Calculated properties

We ran BEEF-vdW on the (010) surface of V5Mn6Ge (space group Cmmm) (6.0 Å film) (remark: doubtful: the result may owe much to the strain of another method's geometry) and found that its maximum spin magnetic moment on a single atom is 2.954 μB.